DFT results

Q: What does DFT-r2SCAN give for SrCaIn4O8 [F-43m]?
A: The enthalpy of formation is -2.2 eV per atom.

Q: What does PBEsol+D3(BJ) give for SrHg$_2$In$_2$ [I4/mmm] (remark: doubtful: it includes the strain energy of another functional's geometry)?
A: The enthalpy of formation is -0.4 eV per atom.